Task: estimate the DFT (PBEsol) result for ZnSrOTe (P6_3mc, #186) (remark: without LO-TO splitting).
Answer: ω_max(Γ) 570 cm⁻¹

Task: estimate the DFT (PBEsol) result for Ti3NbCN3 (P4/mmm).
Answer: K_0 304 GPa

Q: What does DFT (PBEsol) give for YSc6N7 (I4/mmm, #139)?
A: The K_0 is 203 GPa.

Task: estimate the r2SCAN meta-GGA result for Cd4PbSe5 (I-4, #82) (remark: without LO-TO splitting).
Answer: ω_max(Γ) 182 cm⁻¹